First-principles data

W on the Si sublattice at the coincidence interface of Si-terminated CoSi₂(111) against a graphene bilayer (solute density one per 1.10 nm², 3:7 coincidence cell, 10.9° rotation, graphene strained by 0.1% and 0.1%) was studied in r²SCAN+rVV10 (remark: not checked against measurements; an idealized interface, with no sites tried inside the graphene), where its E_seg,FS (substitutional site in bulk CoSi₂, solute on the CoSi₂ fracture surface, negative if favourable) equals -0.24 eV.
Cl incorporated on the Si sublattice where Si-terminated CoSi₂(111) meets Ta-terminated WC-type TaN(0001) in a coincidence lattice (Γ = 1/0.86 atoms/nm², 7:12 interface supercell, twisted by 10.9°, TaN lattice strained -2.2% and -2.2%) was studied in r²SCAN (remark: not checked against measurements; an idealized interface, with no sites tried inside the TaN; the conductor would break within itself first), where its E_seg,FS (substitutional site in bulk CoSi₂, solute on the CoSi₂ fracture surface, negative if favourable) equals -3.52 eV.